Computed values

1. MoCrPd6 (P4/mmm): r2SCAN meta-GGA mean Mo Bader volume 13.3 Å3, mean Cr Bader volume 11.2 Å3, mean Pd Bader volume 15.7 Å3
2. CaY3Rh8 (R3m): r2SCAN meta-GGA reflectance (λ = 450 nm) 59 %, reflectance (λ = 550 nm) 61 %, reflectance (λ = 633 nm) 71 %, reflectance (λ = 650 nm) 72 %